{"compound": "Mg5HgO6", "space_group": "P4/mmm", "method": "GGA-PBEsol", "E_form [eV atom⁻¹]": -2.3}
{"compound": "HfV3C4", "space_group": "Pm-3m", "method": "r²SCAN", "E_form [eV atom⁻¹]": -0.6}
{"compound": "Li2VI3F", "space_group": "Immm", "method": "HSE", "E_form [eV atom⁻¹]": -1.6}
{"compound": "Zr2TiGeO8", "space_group": "Imm2", "method": "GGA-PBEsol", "E_form [eV atom⁻¹]": -2.9}